First-principles data

compound; space group; case; functional; CQ(¹⁴N) [MHz]; spin-up minus spin-down electron count in the atom's Voronoi cell [electrons]
wurtzite aluminum nitride; -; silicon-calcium pair (SiAl–CaAl), charge +1, spin 1/2, about C1 symmetry, nucleus: N with 4 Al at 1.86 to 1.91 Å, 2.79 Å from the atom with the most spin; r2SCAN on HSE06 geometries; -0.12; 0.067
wurtzite gallium(III) nitride; P6₃mc; manganese-boron pair (MnGa–BGa), charge 0, spin 2, about C1 symmetry, nucleus: N with 3 Ga at 1.92 to 1.94 Å and 1 Mn at 2.00 Å, 2.0 Å from the atom with the most spin; r2SCAN on HSE06 geometries; -0.92; 0.059